DFT results

crystal & space group & theory & calculated minimum direct band gap [eV] \\
\hline
Be2Mg2STe3 & P-4m2 & HSE06 hybrid DFT & 2.649 \\